[PBEsol on HSE06 geometries] rutile (titanium(IV) oxide), substitutional technetium impurity at the titanium site, charge 0, spin 3/2, about D2h symmetry, nucleus: Tc with 6 O at 1.99 to 2.00 Å, part of the defect and with the most spin (remark: transition-metal guests' couplings missed their lab check; the orbital term is left out, and may be large): ⁹⁹Tc Fermi-contact hyperfine constant = -203 MHz, technetium-99 anisotropic hyperfine coupling b (A∥ = a + 2b) = 4.09 MHz